First-principles data

Formula  Case  Method  Remark  Result
diamond-cubic Ge  substitutional nitrogen impurity (N_Ge), global-minimum configuration found for each charge state  HSE  -  (−/0) acceptor level above the valence band 0.38 eV; pressure dependence of the (0/-1) level above EV, d(ET − EV)/dP 21 meV/GPa; pressure coefficient of EC − ε(0/-1) 30 meV/GPa
the gas-phase dissociation WF3Cl → WF3 + Cl  -  ωB97M-V//ωB97X-D3(BJ)  not checked against measurements; a ground state's spin is unsure  ΔE_diss(0 K) 3.89 eV
gaseous CH2=CMeCOOMe  name: methyl methacrylate  CCSD(T)//ωB97X-D3(BJ)  not checked against measurements; the ion is at best metastable  anion vertical electron detachment energy (VEDE) 0.05 eV
reaction Cu(vtms)* → Cu* + vtms* on Al-terminated θ-CuAl2(001)  vtms: vinyltrimethylsilane, SiC5H12  optB88-vdW//rev-vdW-DF2  the same calculation in rev-vdW-DF2 missed its lab check; the saddle has no imaginary mode on a rigid slab; the surface itself rearranges  reaction barrier measured from the adsorbed reactant 0.18 eV
amorphous indium gallium oxide with an atomic In:Ga ratio of 1:1  O atom (bonded to 2 In and 2 Ga; 3.09 Å from the defect) at interstitial H (charge -1; as H on metal; nearest metals In at 1.9 Å, In at 2.0 Å, Ga at 2.6 Å, In at 2.9 Å and Ga at 3.4 Å)  r²SCAN  not checked against measurements; a learned potential made the glass; usually not the lowest form at this charge; includes a lasting rearrangement of the glass; without the cell's charged background, about 0.2 eV higher per unit of positive charge; with the core hole its sign may differ  initial-state contribution to the O 1s binding energy shift from the average over O atoms in the defect-free film 0.43 eV; O 1s binding energy shift in the initial-state approximation, relative to the same atom without the defect 0.34 eV
the aqueous cleavage of the Ge-Si bond of GeH(GeH3)2-SiH3 (a cluster model of SiGe) by HF2⁻  3 further explicit waters, etchant at 1 mol/L, direct path with no adduct  PBE0-D3(BJ)/SMD//B3LYP-D4  this method missed its lab check; no saddle was found, so a constrained structure stands in for it  Gibbs free energy of the first transition state (Ge-F bond formation and Ge-Si bond cleavage) relative to the separated reactants at 25 °C 183.7 kJ/mol
B2 IrGa  -  r2SCAN + Boltzmann transport with electron-phonon scattering  this method missed its lab check on Hall coefficients for a constant mean free path  ordinary low-field Hall coefficient RH at 295 K (negative for electrons) 2.51 ×10⁻¹⁰ m³/C; lattice-scattering-limited Hall mobility at 295 K 24 cm²/Vs
elementary step SiCl₃* + * → SiCl₂* + Cl* on Rh(111)  -  RPBE//rev-vdW-DF2  -  reaction barrier measured from the adsorbed reactant 0.15 eV